{"formula": "C in place of one Cu atom 3.5 Å below the Al-terminated θ-CuAl2(001) surface", "case": "C relaxes off the site", "xc": "RPBE on rescaled rev-vdW-DF2 geometries", "remark": "the same calculation in rev-vdW-DF2 missed its lab check on pure metals", "C-on-Cu formation energy E_form (chemical potentials: gas-phase CH4 − 2 H2 for C, elemental solid for Cu) [eV]": 3.82}
{"formula": "one Ta atom replacing one Si atom 3.1 Å under the Si-terminated (111) face of TiSi2 in the C54 structure", "case": "axes chosen so that a < b < c", "xc": "r²SCAN+rVV10 on rescaled rev-vdW-DF2 geometries", "remark": "the same calculation in rev-vdW-DF2 missed its lab check on pure metals; the clean surface is partly reconstructed", "Ta_Si defect formation energy with chemical potentials from solid Ta and solid Si [eV]": 0.92, "solute segregation energy (zero at the corresponding site 4.4 Å deep, negative where this site is more stable) [eV]": -0.61}
{"formula": "Si-terminated (112) slab of tetragonal MoSi2 with P substituted at one Si site 2.5 Å below the surface", "xc": "r²SCAN+rVV10 on rescaled rev-vdW-DF2 geometries", "remark": "the same calculation in rev-vdW-DF2 missed its lab check on pure metals", "formation energy of substitutional P at the Si site relative to PH3(g) − 3/2 H2(g) and Si(s) [eV]": -0.06, "solute segregation energy (zero at the corresponding site 4.4 Å deep, negative where this site is more stable) [eV]": 0.01}
{"formula": "Mo substituting for one Ir atom 4.6 Å beneath the stepped Ir(211) surface", "xc": "r²SCAN+rVV10 on rescaled rev-vdW-DF2 geometries", "remark": "the same calculation in rev-vdW-DF2 missed its lab check on pure metals", "Mo_Ir defect formation energy with chemical potentials from solid Mo and solid Ir [eV]": -1.14}
{"formula": "substitutional In at the Co site 0.7 Å below the Si-terminated CoSi2(111) surface", "case": "In moves off-site on relaxation", "xc": "RPBE on rescaled rev-vdW-DF2 geometries", "remark": "the same calculation in rev-vdW-DF2 missed its lab check on pure metals; the thin clean slab is slightly more stable with its upper planes slid", "In_Co defect formation energy with chemical potentials from gas-phase InH3 minus 3/2 H2 for In and the ferromagnetic elemental solid for Co [eV]": -0.40}
{"formula": "Si-terminated tetragonal WSi2(112) with S substituted for one first-layer Si atom", "case": "S moves off-site on relaxation", "xc": "r²SCAN+rVV10 on rescaled rev-vdW-DF2 geometries", "remark": "the same calculation in rev-vdW-DF2 missed its lab check on pure metals", "E_sub (S from H2S(g) − H2(g), Si to Si(s)) [eV]": -0.61, "solute segregation energy (zero at the corresponding site 4.4 Å deep, negative where this site is more stable) [eV]": -1.82}
{"formula": "Ru(0001) with one top-layer Ru atom replaced by P", "xc": "r²SCAN+rVV10 on rescaled rev-vdW-DF2 geometries", "remark": "the same calculation in rev-vdW-DF2 missed its lab check on pure metals", "formation energy of substitutional P at the Ru site relative to PH3(g) − 3/2 H2(g) and Ru(s) [eV]": -1.68, "solute segregation energy (zero at the corresponding site 4.2 Å deep, negative where this site is more stable) [eV]": -2.12}
{"formula": "Zn substituting for one Rh atom 2.2 Å beneath the stepped Rh(211) surface", "xc": "BEEF-vdW on rescaled rev-vdW-DF2 geometries", "remark": "the same calculation in rev-vdW-DF2 missed its lab check on pure metals", "Zn_Rh defect formation energy with chemical potentials from solid Zn and solid Rh [eV]": -0.76, "solute segregation energy (zero at the corresponding site 4.5 Å deep, negative where this site is more stable) [eV]": -0.35}
{"formula": "Cu substituting for one Al atom at a depth of 2.1 Å in Al/Ru-terminated RuAl(110)", "xc": "rev-vdW-DF2", "remark": "this method missed its lab check on pure metals", "Cu_Al defect formation energy with chemical potentials from solid Cu and solid Al [eV]": 2.18, "solute segregation energy (zero at the corresponding site 4.2 Å deep, negative where this site is more stable) [eV]": 0.00}
{"formula": "one Ge atom filling a monovacancy 4.4 Å beneath the W(110) surface", "xc": "RPBE on rescaled rev-vdW-DF2 geometries", "remark": "the same calculation in rev-vdW-DF2 missed its lab check on pure metals", "Ge_W defect formation energy with chemical potentials from solid Ge and solid W [eV]": 1.19}
{"formula": "Zn substituting for one Ni atom at a depth of 0.1 Å in Ni/Si-terminated NiSi(010)", "case": "b < a < c setting, Zn relaxes off-site", "xc": "rev-vdW-DF2", "remark": "this method missed its lab check on pure metals", "E_sub (Zn from Zn(s), Ni to FM Ni(s)) [eV]": 0.52, "solute segregation energy (zero at the corresponding site 5.0 Å deep, negative where this site is more stable) [eV]": -1.55}
{"formula": "S in place of one Ni atom in the top plane of the ferromagnetic Ni(111) surface", "xc": "rev-vdW-DF2", "remark": "this method missed its lab check on pure metals", "S-for-Ni replacement energy (reservoirs: gaseous H2S minus H2, ferromagnetic bulk Ni) [eV]": -1.18, "solute segregation energy (zero at the corresponding site 4.0 Å deep, negative where this site is more stable) [eV]": -1.47}
{"formula": "Hf in place of one Ni atom 4.2 Å below the Al/Ni-terminated NiAl(110) surface", "xc": "r²SCAN+rVV10 on rescaled rev-vdW-DF2 geometries", "remark": "the same calculation in rev-vdW-DF2 missed its lab check on pure metals", "E_sub (Hf from Hf(s), Ni to FM Ni(s)) [eV]": 2.71}
{"formula": "N in place of one Ti atom 1.3 Å below the Al-terminated Al3Ti(110) surface", "case": "N relaxes off the site", "xc": "BEEF-vdW on rescaled rev-vdW-DF2 geometries", "remark": "the same calculation in rev-vdW-DF2 missed its lab check on pure metals; metastable, as a structure with a displaced host atom lies lower", "formation energy of substitutional N at the Ti site relative to NH3(g) − 3/2 H2(g) and Ti(s) [eV]": 2.46, "solute segregation energy (zero at the corresponding site 4.0 Å deep, negative where this site is more stable) [eV]": 0.00}
{"formula": "Ag on W's site in amorphous W36Si14N50", "case": "mean over sites", "xc": "RPBE on r²SCAN geometries", "remark": "not checked against measurements; a learned potential made the glass; the glass settled further at some sites", "substitution energy with bulk Ag and bulk W as reference states [eV]": 1.30}
{"formula": "I substituting for one Al atom at a depth of 2.2 Å in Al/Rh-terminated RhAl(110)", "xc": "RPBE on rescaled rev-vdW-DF2 geometries", "remark": "the same calculation in rev-vdW-DF2 missed its lab check on pure metals", "E_f(I_Al) vs. HI(g) − 0.5 H2(g) and solid Al [eV]": 5.70, "solute segregation energy (zero at the corresponding site 4.3 Å deep, negative where this site is more stable) [eV]": -0.84}